{"compound": "Ti at the Σ9 symmetric tilt boundary with GB plane (114) and tilt axis [1-10] in bcc Mo", "system": "most stable site, one solute atom per 0.84 nm²", "method": "r²SCAN", "minimum Ti-Mo distance from the solute [Å]": 2.70, "net atomic charge of the Ti solute (Bader) [e]": 1.31, "atomic volume of the Ti solute (Voronoi) [Å3]": 19.7}